Computed values

Q: What does rev-vdW-DF2 give for the reaction NiCp(NO)* → Ni(Cp)* + NO* on Ni/Si-terminated NiSi(111)?
A: The transition-state Ni–N bond length for the bond being broken is 2.27 Å, the magnitude of the imaginary frequency at the transition state in the rigid-slab approximation is 63 cm-1, the total net Bader charge of the adsorbed species in the TS geometry is -1.56 e and the ZPVE correction to the forward barrier height is -0.03 eV.

Q: What does vdW-DF2 give for SiH2(NEt2)2 adsorbed on bare Mo(110) (coverage 0.65 per nm², reacted: split into SiC8H21N2 (on Mo) and H (on Mo), 1 C-H bond opened) (remark: the same calculation in r2SCAN+rVV10 missed its lab check; other products may be lower)?
A: The energy change on reactive adsorption of the gas-phase molecule (negative if exothermic) is -1.62 eV.

Task: estimate the scalar-relativistic LDA result for an isolated Ga⁰–Re⁰ atom pair (unrestricted formalism, lowest electronic state obtained) (remark: unlike r2SCAN's).
Answer: difference between the numbers of majority- and minority-spin electrons at 1.2 Å 0.00 and difference between the numbers of majority- and minority-spin electrons at 1.4 Å 2

Q: What does DFT-r2SCAN give for the neutral aluminum vacancy in NbAl<sub>3</sub> (space group I4/mmm) (most stable Al vacancy, Al chemical potential set to that of the pure element) (remark: not checked against measurements)?
A: The ΔE<sub>f</sub> is 2.44 eV.

Task: estimate the r2SCAN+rVV10//rev-vdW-DF2 result for the elementary step CH<sub>2</sub>C(O)CHC(CH<sub>2</sub>)O* → CH<sub>2</sub>C(O)CHC(CH)O* + H* on CO-covered Ru(0001) with 3.9 preadsorbed CO per nm² (surface cell area 1.02 nm²) (remark: not checked against measurements).
Answer: reaction energy for separately adsorbed reactants and products 0.38 eV

Q: What does HSE06 on r2SCAN geometries give for a Zn atom (bonded to 4 O at 1.90 to 2.25 Å) in a-InGaZnO<sub>4</sub> (defect-free, melt-quenched sample 4) (remark: such values missed their lab check; a learned potential made the glass; the sign means little, as η is near 1)?
A: The C_Q(⁶⁷Zn) is -28.0 MHz.

Task: estimate the optB88-vdW//rev-vdW-DF2 result for SiCl2I adsorbed on Si-terminated NiSi2(111) (remark: the same calculation in rev-vdW-DF2 missed its lab check).
Answer: energy of formation from HCl(g), SiH<sub>4</sub>(g), HI(g) and H<sub>2</sub>(g) -3.47 eV

Q: What does DFT-HSE06 give for a complex of an oxygen interstitial and a titanium substitutional on gallium in β-Ga<sub>2</sub>O<sub>3</sub> (space group C2/m) (minimum-energy configuration at every charge state) (remark: it may have changed its form; not checked against measurements)?
A: The (+1/-1) charge transition level above the VBM at -2% biaxial strain in the (001) plane is 2.505 eV and the (+1/-1) charge transition level above the VBM at +2% biaxial strain in the (001) plane is 2.275 eV.

Task: estimate the r2SCAN+rVV10 on rescaled rev-vdW-DF2 geometries result for I in place of one Si atom 5.4 Å below the Sc-terminated ScSi(010) surface (axes c < a < b) (remark: the same calculation in rev-vdW-DF2 missed its lab check on pure metals).
Answer: energy to replace one silicon atom with iodine, referred to gaseous HI less half a molecule of H<sub>2</sub> and to solid silicon 2.21 eV

Q: What does PBE0-D3(BJ)//ωB97X-D3(BJ) give for the gas-phase dissociative electron attachment e⁻ + InMe(NEt2) → InMe + NEt2⁻ (remark: not checked against measurements)?
A: The thermodynamic energy threshold E<sub>thr</sub> at 0 K is 0.43 eV.

Q: What does DFT-r2SCAN give for bulk SiGe (F-43m) in which 3.7% of the germanium sites are occupied by indium (impurity density 8.7×10²⁰ cm⁻³) (chemically ordered alloy, periodic neutral impurities, r2SCAN lattice of the undoped host, spin-orbit coupling neglected) (remark: not checked against measurements)?
A: The doping-induced valence band edge shift (aligned at the host cores) is 0.225 eV, the remaining spectral weight at the top of the valence band is 83 %, the projection of the VBM state onto In is 8.8 %, the E<sub>C</sub>(doped) − E<sub>C</sub>(undoped) with the host cores aligned is 0.063 eV, the unfolded weight at the conduction band edge E<sub>c</sub> is 97 % and the CBM weight on In is 1.7 %.

Task: estimate the HSE06 on r2SCAN+rVV10 geometries result for tetragonal (P42/nmc) HfO2 with Gd on 6.25% of the cation sites and compensating vacancies on 1.56% of the O sites (clamped to the polar phase's (111) plane at -3% biaxial strain, in its own lowest orientation, one quasi-random Hf30Gd2O63 cell) (remark: not checked against measurements; the tetragonal cell is distorted, and is tetragonal only on average; 4f levels left out).
Answer: calculated band-gap energy (counting any defect levels) 5.49 eV

Q: What does r2SCAN+rVV10//rev-vdW-DF2 give for the reaction Rh(C2H4)2Cp(g) + 9/2 N2H4(g) → Rh(s) + 9 HCN(g) + 11 H2(g) (remark: this method missed its lab check, putting depositions too far uphill)?
A: The electronic energy of reaction is 11.53 eV, the Gibbs reaction energy at 200 °C, all gases at 1 bar each is -0.96 eV, the Gibbs reaction energy at 300 °C, all gases at 1 bar each is -2.96 eV and the Gibbs reaction energy at 400 °C, all gases at 1 bar each is -4.98 eV.

Task: estimate the DFT-r2SCAN result for a complex of hydrogen at an interstitial site and a boron substitutional on silicon in low quartz (SiO<sub>2</sub>) (minimum-energy configuration at every charge state) (remark: not checked against measurements).
Answer: relaxation volume ΔV<sub>rel</sub> of the 0 charge state -4.7 Å^3, dE_f/dε for biaxial strain in the (001) plane, tension positive, q = 0 20 meV/%, rate of change of the formation energy with uniaxial-stress tensile strain along [100], q = 0, lowest value over orientations -11 meV/% and strain derivative of the defect formation energy for uniaxial stress along [100] (tensile strain positive), charge state 0, maximum over defect orientations 37 meV/%

Task: estimate the rev-vdW-DF2 result for the decomposition of chemisorbed or physisorbed CH<sub>3</sub>N(CH<sub>2</sub>)CH<sub>3</sub> to surface-bound CH<sub>3</sub>N(CH)CH<sub>3</sub> and H on Al/Rh-terminated RhAl(110) (remark: this method missed its lab check).
Answer: transition-state energy relative to the adsorbed reactant 0.68 eV

Q: What does DFT-HSE06 give for wurtzite AlN with B on 8.33% of the cation sites (stress-free, one quasi-random Al44B4N48 cell) (remark: not checked against measurements)?
A: The a is 3.061 Å and the c-axis lattice parameter is 4.900 Å.